PBEsol (partly with r2SCAN force constants) + T-matrix and Boltzmann transport predicts that Nb on Si's site in 3C-SiC (space group F-43m) (charge +1, no free-carrier scattering, 1e20 defects/cm³) (remark: the same calculation in r2SCAN missed its lab check on dopants that give free carriers; from a small supercell, whose images affect the defect strongly) has an average mass-only phonon-defect scattering rate at 2 THz of 0.49 ns⁻¹, an average mass-only phonon-defect scattering rate at 3 THz of 3.6 ns⁻¹, an average mass-only phonon-defect scattering rate at 4 THz of 22 ns⁻¹, an average mass-only phonon-defect scattering rate at 6 THz of 280 ns⁻¹, an average mass-only phonon-defect scattering rate at 8 THz of 84 ns⁻¹ and an average mass-only phonon-defect scattering rate at 12 THz of 57 ns⁻¹.